First-principles data

monoclinic HgCd4S2TeSe2 (Cm, No. 8) / PET-OMAD-S (machine-learned potential) / polycrystalline shear wave velocity 1.592 km/s / Debye temperature (elastic) 176.1 K
tetragonal Na2FrSbS4(100) (I-42m, No. 121), film 11.0 angstroms in thickness / HISS / theoretical bandgap energy 3.86 eV